DFT results

crystal	symmetry	case	functional	E_f [eV per atom]
ScHfRuCo intermetallic	P4mm	-	PBEsol	-0.55
Ge2BiAsSe2	Cm	1 + 1 superlattice	r²SCAN+D3(BJ)	-0.10
Ti₂AgAu intermetallic	Pmm2	3 + 3 superlattice	r2SCAN	-0.22
silver scandium indium sulfide Ag₂ScInS₄	P222₁	2 + 2 superlattice	PET-MAD-S 1.6 (machine-learned potential)	-0.95
rubidium zinc arsenide RbZnAs	P6₃/mmc	-	LDA	-0.45
Y₆Ru₄ZnCd intermetallic	P4/mmm	1 + 1 superlattice	PET-OMAD-S (machine-learned potential)	-0.35
Pd2AgHg	P4/mmm	-	PBEsol	-0.16
palladium platinum zinc oxide PdPtZn₂O₄	R3̄m	1 + 1 superlattice	PBEsol	-0.83